With HSE06, we obtain for a pair made of Fe in an interstitial position and substitutional Ge in c-Si (charge +1, spin 3/2, about Cs symmetry, nucleus: Si with 4 Si at 2.33 to 2.35 Å, 4.8 Å from the atom with the most spin) (remark: the isotropic part lacks core polarization) a ²⁹Si A-tensor principal component of least magnitude of -4.67 MHz, an intermediate-magnitude principal value of the ²⁹Si hyperfine tensor of -4.67 MHz and a silicon-29 hyperfine interaction along the principal axis of strongest coupling of -7.91 MHz.